Tl2Cu2HfSe4 in C2/m
functional: PBEsol
lowest optical phonon at the zone centre (negative if imaginary): 33.75 cm⁻¹

Hf2TiNbN4 in I-4m2
functional: MACE-MPA-0 (machine-learned potential)
lowest optical phonon at the zone centre (negative if imaginary): 83.94 cm⁻¹

Cd2HgS2Se in Imm2
functional: Stillinger-Weber (force field)
lowest optical phonon at the zone centre (negative if imaginary): 74.49 cm⁻¹

Ta3Nb4Mn in P4/mmm
functional: SevenNet-0 (machine-learned potential)
lowest optical phonon at the zone centre (negative if imaginary): 38.44 cm⁻¹

B5N4P in I-4
functional: PBEsol
lowest optical phonon at the zone centre (negative if imaginary): 496.1 cm⁻¹

AgSb2Te4 in R-3m
functional: rVV10
lowest optical phonon at the zone centre (negative if imaginary): 33.43 cm⁻¹

AgHg2AlS4 in I-42m
functional: PBEsol
lowest optical phonon at the zone centre (negative if imaginary): 28.21 cm⁻¹

NbRh4Al5 in P4/mmm
functional: PBEsol
lowest optical phonon at the zone centre (negative if imaginary): 78.28 cm⁻¹

Fe3Pt2Pd in P2/m
functional: EAM (force field)
lowest optical phonon at the zone centre (negative if imaginary): 60.09 cm⁻¹

Ba2PtAl2 in R-3m
functional: PET-OMAD-S (machine-learned potential)
lowest optical phonon at the zone centre (negative if imaginary): 49.32 cm⁻¹

FeTa2O6 (iron(II) tantalate) in C2/m
functional: MACE-MPA-0 (machine-learned potential)
lowest optical phonon at the zone centre (negative if imaginary): 86.97 cm⁻¹

PbCdI4 in C2/m
functional: rVV10
lowest optical phonon at the zone centre (negative if imaginary): 29.06 cm⁻¹

CaInF6 in Fm-3m
functional: PBEsol
lowest optical phonon at the zone centre (negative if imaginary): 34.89 cm⁻¹

Pt5Al in P4/mmm
functional: MEAM (force field)
lowest optical phonon at the zone centre (negative if imaginary): 59.03 cm⁻¹

AlAsSiS in P3m1
functional: PET-MAD-S 1.6+D3(BJ) (machine-learned potential)
lowest optical phonon at the zone centre (negative if imaginary): 89.54 cm⁻¹

Cd4ZnTe5 in Cm
functional: PET-MAD-S 1.6 (machine-learned potential)
lowest optical phonon at the zone centre (negative if imaginary): 30.44 cm⁻¹

SnSi8C in Cm
functional: PET-MAD-S 1.6 (machine-learned potential)
lowest optical phonon at the zone centre (negative if imaginary): 92.79 cm⁻¹

TiNi3 in I4/mmm
functional: PBEsol
lowest optical phonon at the zone centre (negative if imaginary): 203.3 cm⁻¹

V5Sn in Cmmm
functional: PET-OMAD-S (machine-learned potential)
lowest optical phonon at the zone centre (negative if imaginary): 117.6 cm⁻¹

LaCoNiAs2 in I-4m2
functional: SevenNet-0 (machine-learned potential)
lowest optical phonon at the zone centre (negative if imaginary): -51.95 cm⁻¹

Sc8FeCu2 in C2/m
functional: PBEsol
lowest optical phonon at the zone centre (negative if imaginary): 60.54 cm⁻¹

Hf4MoPd in P4/mmm
functional: PBEsol
lowest optical phonon at the zone centre (negative if imaginary): 37.64 cm⁻¹

W2Mo13 in P-1
functional: PBEsol
lowest optical phonon at the zone centre (negative if imaginary): 134.4 cm⁻¹

YRhBi2 in C2/m
functional: PBEsol
lowest optical phonon at the zone centre (negative if imaginary): 37.38 cm⁻¹